Computed values

crystal	space group	case	method	Seebeck coefficient at 900 K (doping 1e+18 per cm³) [μV/K]	Seebeck coefficient at 900 K (doping 1e+19 per cm³) [μV/K]	Seebeck coefficient at 900 K (doping 1e+20 per cm³) [μV/K]	Seebeck coefficient at 900 K (doping 1e+21 per cm³) [μV/K]
Ba2OsH6	Fm-3m	holes	HSE06 + SOC	775	577	379	181